Compound  Symmetry  Method  Result
Au2Cl3  Fdd2  r2SCAN+rVV10  density of states effective mass for electrons 5.5 m₀; conduction-band effective DOS at 300 K 3.2e+20 cm⁻³; gap to the next-higher conduction band in the same spin channel 0.05 eV; hole eff. mass 3.7 m₀; hole density-of-states effective mass 4.3 m₀; valence band effective density of states Nv at 300 K 2.2e+20 cm⁻³
BaSeCl  Immm  r2SCAN+rVV10  density of states effective mass for electrons 2.7 m₀; conduction-band effective DOS at 300 K 1.1e+20 cm⁻³; energy offset of the second conduction band from the first 1.24 eV; hole eff. mass 1.7 m₀; hole density-of-states effective mass 3.2 m₀; valence band effective density of states Nv at 300 K 1.5e+20 cm⁻³
Ac2NiCoO6  R-3  r2SCAN+U  density of states effective mass for electrons 1.1 m₀; conduction-band effective DOS at 300 K 3.1e+19 cm⁻³; gap to the next-higher conduction band in the same spin channel 1.98 eV; separation between Ec↑ and Ec↓ 1.45 eV; hole eff. mass 0.51 m₀; hole density-of-states effective mass 3.0 m₀
thallium tetrachloroaluminate  Pnma  r2SCAN+rVV10  density of states effective mass for electrons 2.6 m₀; conduction-band effective DOS at 300 K 1.1e+20 cm⁻³; energy offset of the second conduction band from the first 0.00 eV; hole eff. mass 2.5 m₀; hole density-of-states effective mass 4.4 m₀; valence band effective density of states Nv at 300 K 2.3e+20 cm⁻³
Li5S2Cl  P21/c  r²SCAN  density of states effective mass for electrons 0.58 m₀; conduction-band effective DOS at 300 K 1.1e+19 cm⁻³; energy offset of the second conduction band from the first 0.00 eV; hole eff. mass 2.4 m₀; hole density-of-states effective mass 2.5 m₀; valence band effective density of states Nv at 300 K 1e+20 cm⁻³
BaCuCmO2(BO3)  P4bm  r²SCAN  density of states effective mass for electrons 1.9 m₀; conduction-band effective DOS at 300 K 6.4e+19 cm⁻³; gap to the next-higher conduction band in the same spin channel 3.12 eV; hole eff. mass 0.65 m₀; hole density-of-states effective mass 2.4 m₀; valence band effective density of states Nv at 300 K 9.5e+19 cm⁻³
GaRuSbO6  P42nm  r²SCAN  density of states effective mass for electrons 9.2 m₀; conduction-band effective DOS at 300 K 7e+20 cm⁻³; gap to the next-higher conduction band in the same spin channel 0.00 eV; hole eff. mass 2.3 m₀; hole density-of-states effective mass 5.7 m₀; valence band effective density of states Nv at 300 K 3.4e+20 cm⁻³
ZnInGaTe4  I-4  r2SCAN+rVV10  density of states effective mass for electrons 0.45 m₀; conduction-band effective DOS at 300 K 7.6e+18 cm⁻³; energy offset of the second conduction band from the first 0.16 eV; hole eff. mass 0.55 m₀; hole density-of-states effective mass 1.2 m₀; valence band effective density of states Nv at 300 K 3.2e+19 cm⁻³
TlHg2MnCl8  P-1  r2SCAN+U+rVV10  density of states effective mass for electrons 8.2 m₀; conduction-band effective DOS at 300 K 5.9e+20 cm⁻³; gap to the next-higher conduction band in the same spin channel 1.49 eV; hole eff. mass 8.0 m₀; hole density-of-states effective mass 8.4 m₀; valence band effective density of states Nv at 300 K 6.1e+20 cm⁻³
TlBiOSe  P4/nmm  r2SCAN+rVV10  density of states effective mass for electrons 0.49 m₀; conduction-band effective DOS at 300 K 8.7e+18 cm⁻³; energy offset of the second conduction band from the first 0.00 eV; hole eff. mass 0.59 m₀; hole density-of-states effective mass 1.6 m₀; valence band effective density of states Nv at 300 K 4.9e+19 cm⁻³
CsTlTcF6  P42nm  r²SCAN  density of states effective mass for electrons 19 m₀; conduction-band effective DOS at 300 K 2.1e+21 cm⁻³; gap to the next-higher conduction band in the same spin channel 0.00 eV; separation between Ec↑ and Ec↓ 0.99 eV; hole eff. mass 33 m₀; hole density-of-states effective mass 17 m₀
K4ZnF6  R-3c  r²SCAN  density of states effective mass for electrons 0.55 m₀; conduction-band effective DOS at 300 K 1e+19 cm⁻³; energy offset of the second conduction band from the first 2.02 eV; hole eff. mass 19 m₀; hole density-of-states effective mass 21 m₀; valence band effective density of states Nv at 300 K 2.3e+21 cm⁻³
KCaAsO4  Cmcm  r²SCAN  density of states effective mass for electrons 0.48 m₀; conduction-band effective DOS at 300 K 8.4e+18 cm⁻³; energy offset of the second conduction band from the first 1.74 eV; hole eff. mass 5.6 m₀; hole density-of-states effective mass 12 m₀; valence band effective density of states Nv at 300 K 1e+21 cm⁻³
PtC4N2H16Cl6  Immm  r2SCAN+rVV10  density of states effective mass for electrons 4.8 m₀; conduction-band effective DOS at 300 K 2.7e+20 cm⁻³; energy offset of the second conduction band from the first 0.15 eV; hole eff. mass 5.9 m₀; hole density-of-states effective mass 11 m₀; valence band effective density of states Nv at 300 K 9.6e+20 cm⁻³
Ba2ScInTe5  Cmc21  r2SCAN+rVV10  density of states effective mass for electrons 0.66 m₀; conduction-band effective DOS at 300 K 1.4e+19 cm⁻³; energy offset of the second conduction band from the first 0.10 eV; hole eff. mass 1.0 m₀; hole density-of-states effective mass 1.2 m₀; valence band effective density of states Nv at 300 K 3.3e+19 cm⁻³
RbMoO2(AsO4)  Fddd  r²SCAN  density of states effective mass for electrons 1.7 m₀; conduction-band effective DOS at 300 K 5.5e+19 cm⁻³; energy offset of the second conduction band from the first 0.37 eV; hole eff. mass 11 m₀; hole density-of-states effective mass 6.5 m₀; valence band effective density of states Nv at 300 K 4.2e+20 cm⁻³
Ba2Ti6O11N2  C2/m  r²SCAN  density of states effective mass for electrons 12 m₀; conduction-band effective DOS at 300 K 1.1e+21 cm⁻³; energy offset of the second conduction band from the first 0.01 eV; hole eff. mass 1.8 m₀; hole density-of-states effective mass 1.9 m₀; valence band effective density of states Nv at 300 K 6.7e+19 cm⁻³
CuCm4O7  C2/m  r²SCAN  density of states effective mass for electrons 6.0 m₀; conduction-band effective DOS at 300 K 3.7e+20 cm⁻³; gap to the next-higher conduction band in the same spin channel 1.78 eV; hole eff. mass 3.8 m₀; hole density-of-states effective mass 7.6 m₀; valence band effective density of states Nv at 300 K 5.2e+20 cm⁻³
Cs4CaSn3Br12  Im-3m  r2SCAN+rVV10  density of states effective mass for electrons 1.3 m₀; conduction-band effective DOS at 300 K 3.6e+19 cm⁻³; energy offset of the second conduction band from the first 0.00 eV; hole eff. mass 0.21 m₀; hole density-of-states effective mass 0.19 m₀; valence band effective density of states Nv at 300 K 2.1e+18 cm⁻³
FePO4·H2O  C2/c  r2SCAN+U  density of states effective mass for electrons 19 m₀; conduction-band effective DOS at 300 K 2.1e+21 cm⁻³; gap to the next-higher conduction band in the same spin channel 0.00 eV; hole eff. mass 2.6 m₀; hole density-of-states effective mass 2.6 m₀; valence band effective density of states Nv at 300 K 1.1e+20 cm⁻³
(C6H6O2)(C10H2N4)  P-1  r2SCAN+rVV10  density of states effective mass for electrons 2.2 m₀; conduction-band effective DOS at 300 K 8.1e+19 cm⁻³; energy offset of the second conduction band from the first 0.86 eV; hole eff. mass 4.5 m₀; hole density-of-states effective mass 6.9 m₀; valence band effective density of states Nv at 300 K 4.6e+20 cm⁻³
SrCa2ZnSe4  Cmcm  r2SCAN+rVV10  density of states effective mass for electrons 0.50 m₀; conduction-band effective DOS at 300 K 8.9e+18 cm⁻³; energy offset of the second conduction band from the first 0.20 eV; hole eff. mass 0.70 m₀; hole density-of-states effective mass 0.83 m₀; valence band effective density of states Nv at 300 K 1.9e+19 cm⁻³
AlAsS3  C2/m  r2SCAN+rVV10  density of states effective mass for electrons 0.83 m₀; conduction-band effective DOS at 300 K 1.9e+19 cm⁻³; energy offset of the second conduction band from the first 0.38 eV; hole eff. mass 0.98 m₀; hole density-of-states effective mass 5.9 m₀; valence band effective density of states Nv at 300 K 3.6e+20 cm⁻³
AcIrF7  P21  r²SCAN  density of states effective mass for electrons 19 m₀; conduction-band effective DOS at 300 K 2.1e+21 cm⁻³; gap to the next-higher conduction band in the same spin channel 0.00 eV; separation between Ec↑ and Ec↓ 2.52 eV; hole eff. mass 22 m₀; hole density-of-states effective mass 16 m₀